Computed values

We ran r2SCAN+rVV10 on Mg4IrPtAl2 (P-6m2) (+2% biaxial strain in the (0001) plane) and found that its near-Fermi-level density of states (DOS, window half-width ≈ 0.2 eV) is 0.487 states/eV per atom. We ran LDA on GePdTe₄ (P2/m) and found that its near-Fermi-level density of states (DOS, window half-width ≈ 0.2 eV) is 0.537 states/eV per atom. We ran GFN1-xTB (tight binding) on ordered Ge₀.₉Sn₀.₁ (I4̄) and found that its near-Fermi-level density of states (DOS, window half-width ≈ 0.2 eV) is 0.018 states/eV per atom. When Pt₃VZn₂ (P4/mmm) (+1.6% biaxial (001) strain at constant perpendicular cell length) is calculated with PBEsol, the near-Fermi-level density of states (DOS, window half-width ≈ 0.2 eV) is 0.544 states/eV per atom, the strain energy per atom is 10.43 meV/atom and the mean in-plane stress σ_∥ (positive = tensile) is 7.236 GPa. When FeGaV₂ (Ama2) is calculated with PBEsol, the near-Fermi-level density of states (DOS, window half-width ≈ 0.2 eV) is 0.637 states/eV per atom. We ran LDA on Ag₂Pd₃Sb (Cmmm) and found that its near-Fermi-level density of states (DOS, window half-width ≈ 0.2 eV) is 0.445 states/eV per atom. When Cu₂O₅Ru (I4mm) (biaxially strained by -2.4% in the (001) plane) is calculated with LDA, the near-Fermi-level density of states (DOS, window half-width ≈ 0.2 eV) is 0.216 states/eV per atom. When NbNi₂Rh (P4/mmm) is calculated with LDA, the near-Fermi-level density of states (DOS, window half-width ≈ 0.2 eV) is 0.495 states/eV per atom and the ⟨v_F⟩ is 2.382 10⁵ m/s. We ran r²SCAN on FeMn (Cmmm) (+2.4% biaxial (010) strain at constant perpendicular cell length) (remark: doubtful: it relaxed to a cell whose proportions differ from the given one's by over 8%) and found that its near-Fermi-level density of states (DOS, window half-width ≈ 0.2 eV) is 0.680 states/eV per atom, its DOS spin polarization near E_F is -53.35 %, its largest single-site spin moment (m_max) is 3.684 Bohr magnetons, its strain energy per atom is 6.951 meV/atom and its mean in-plane stress σ_∥ (positive = tensile) is -1.776 GPa. We ran LDA on Ti3Mo4 (I4/mmm) and found that its near-Fermi-level density of states (DOS, window half-width ≈ 0.2 eV) is 1.082 states/eV per atom. We ran PBEsol on AuGa₄Pt₃Sr₂ (P4̄m2) and found that its near-Fermi-level density of states (DOS, window half-width ≈ 0.2 eV) is 0.498 states/eV per atom. When Cu₃NiPd (C2/c) is calculated with PBEsol, the near-Fermi-level density of states (DOS, window half-width ≈ 0.2 eV) is 0.606 states/eV per atom. We ran OFR2 on GeBi2Se4 (R-3m) (-0.8% biaxial strain in the (0001) plane) and found that its near-Fermi-level density of states (DOS, window half-width ≈ 0.2 eV) is 0.447 states/eV per atom. When IrNbV₄ (F4̄3m) is calculated with HISS, the near-Fermi-level density of states (DOS, window half-width ≈ 0.2 eV) is 0.843 states/eV per atom. We ran rev-vdW-DF2 on Fe2Al3 (I4/mmm) (remark: doubtful) and found that its near-Fermi-level density of states (DOS, window half-width ≈ 0.2 eV) is 0.955 states/eV per atom. We ran AM05 on V₃W₅ (Cmmm) (remark: doubtful) and found that its near-Fermi-level density of states (DOS, window half-width ≈ 0.2 eV) is 0.599 states/eV per atom.